| formula | system | theory | remark | result |
|---|---|---|---|---|
| the aqueous cleavage of the Si-Si bond of SiHF-Si on an edge of a ten-atom cage cut from silicon and capped with H, as on a (100) face (a cluster model of silicon) by water (helped by NH3) | 3 further explicit waters, etchant at 1 mol/L, associative path | ωB97M-V/C-PCM//B3LYP-D4 | this method missed its lab check; the change with temperature is unreliable | common logarithm of the transition-state theory (TST) rate per bond per second in 1 molar etchant at 80 °C 6.3 |
| Sn at the Rh/TiN coincidence phase boundary with (111) planes facing each other and N-terminated TiN | most stable site, one solute atom per 1.00 nm², matched at 16:13 surface cells, rotated by 13.9°, TiN strained by -0.4% and -0.4% | DFT-r2SCAN | an idealized interface, with no sites tried inside the TiN | smallest Sn-Rh spacing around the Sn solute 2.70 Å; Q_Bader(Sn solute) 0.94 e; V_Vor(Sn solute) 14.4 Å³ |
| Rh(111) (clean) | band of the bend of CH bonded to two C and Co (mixed with the C-C stretch of CH bonded to two C and Co; the 3rd highest in wavenumber of 6 such; 2 modes per cell) at the reacting site after the step CoCp(CO)2 → Co(C5H5)(CO)* + CO*, 1.0 nm² cell | r²SCAN+rVV10 | the product may have lower forms | relative weight of the specified vibration in the band 80 % |
| hydroxylated monoclinic HfO2(-111), with 2.3 terminal OH and 2.3 bridging OH per nm² | surface Hf atom (bonded to 6 O, and to O of the adsorbate; 1.6 Å below the adsorbate-free surface's top heavy atom; one of 2 alike) beside intact adsorbed SO2, coverage 0.76 per nm² | r²SCAN on r²SCAN+rVV10 geometries | - | Bader effective charge of hafnium in the ground state 2.67 e; Bader charge of Hf with the core hole (hole charge included) 2.82 e; max–min spread in initial-state Hf 4f7/2 chemical shifts among like atoms 0.11 eV |
| amorphous InGaZnO4 bearing 6.9 OH groups per square nanometer | N atom (in C6H19N3OTa; bonded to 2 C and Ta, and to Ga of the surface) of the adsorbed product of the step O-Ta(NMe2)4* + H2O → O-Ta(NMe2)3(OH)* + HNMe2 (earlier: Ta(NMe2)5 binds at O-H and loses NMe2 as HNMe2), coverage 0.86 per nm² | PBEsol ΔSCF on r²SCAN+rVV10 geometries | its lab check passed, but had no case like this; one small patch, and a learned potential made the glass; the surface is metastable, as it has a lower form; the product may have lower forms | N 1s core-level binding energy (CLBE, from the surface's pre-adsorption vacuum level, aligned to one measured peak) 403.30 eV |
| single Si adatom on α-quartz SiO2(0001) with 9.7 geminal silanols per nm² | - | r²SCAN+rVV10 | the adatom is only metastable, as it can react with the surface | closest O separation at the energetically most favourable adsorption site 1.98 Å; height h at the preferred adsorption site, above the top atom of the clean surface 1.64 Å; q_Bader at the most stable adsorption site 0.16 e; unsigned Hirshfeld spin moment of the adatom in its ground-state adsorption site 1.57 Bohr magnetons |
| clean, distorted cubic TaN(100) surface | C atom (bonded to 3 H and O) of intact adsorbed SiMe3(OMe), coverage 0.65 per nm² | PBEsol ΔSCF on r²SCAN+rVV10 geometries | its lab check passed, but had no case like this; the thin slab distorts; the surface is metastable, as it has a lower form; the slab is probably too thin, so it may be 0.4 eV off; at best metastable, as a reacted form is lower | C 1s core-level binding energy relative to EF (calibrated against one experimental peak) 287.34 eV |
| isolated W atom adsorbed on 1L-WSe2 at +1.5% biaxial strain | - | DFT-PBEsol | the same calculation in r2SCAN+rVV10 missed its lab check on barriers; a closer site of lower spin may have been missed; the adatom is metastable, as it's lower once it enters or rearranges the surface | lowest hopping diffusion barrier 0.511 eV |
| Ru(0001) (clean surface) | C atom (in C7H9Ru; bonded to H, 2 C and Ru; one of 4 alike) of the adsorbed product of the step Ru(EtCp)2 → Ru(EtCp)* + EtCp*, coverage 0.99 per nm² | r²SCAN+rVV10 | the product may have lower forms | r(C-H) 1.08 Å; length of the shortest carbon–carbon bond 1.42 Å; max. C-C bond distance 1.43 Å; r(C-Ru) 2.28 Å; height h above the top non-H atom of the adsorbate-free slab 3.7 Å |
| aluminium nitride | C dopant on a N site neighboring a C dopant on a N site, charge +3, spin 1/2, about Cs symmetry, nucleus: Al with 3 N at 1.81 to 2.19 Å, 2 C at 1.93 to 2.24 Å and 2 Al at 2.61 Å, 2.24 Å from the atom with the most spin | PBEsol on HSE06 geometries | the sign means little, as η is near 1 | ²⁷Al CQ -19.1 MHz |
| the reaction chd* → cyclo[CH2CHCHCHCHCH]* + H* on Mo(110) precovered with 10.7 F per nm² | 1.12 nm² cell, chd: 1,3-cyclohexadiene | harmonic transition-state theory on rev-vdW-DF2 | this method missed its lab check on clean surfaces' barriers; the layer rearranges into a higher form than its reference, and a lower one may exist; the layer has a lower arrangement that the search missed; may be too fast, as any rise to the separated fragments isn't counted | log10 kf(200 °C) in s⁻¹ 11.7; log10 kf(300 °C) in s⁻¹ 12.0; log10 kf(400 °C) in s⁻¹ 12.2 |
| GaN (10-10) surface, otherwise clean | reaction H2(g) + Cl* → H* + HCl(g) (exchange with a surface group; the molecule's H atom bonds to the surface group's Cl atom, and the rest of the molecule stays on the surface) at a surface Ga atom, a neighbouring N bears H, 1.32 nm² cell | rev-vdW-DF2//r²SCAN+rVV10 | not checked against measurements | E_ads before reaction (negative = bound) -0.13 eV; reaction energy with both reactants and products at infinite separation 1.14 eV |